Computed values

Within DFT (PBEsol), CaBi2O6 (space group P-31m) (+1% biaxial strain in the (10-10) plane) (remark: doubtful) is found to have a harmonic mean of the directional hole effective masses of 3.605 mₑ.
Within EAM (force field), tetragonal Ni2PtTa (space group P4/mmm, tetragonal) is found to have a V/N of 13.1 A^3/atom.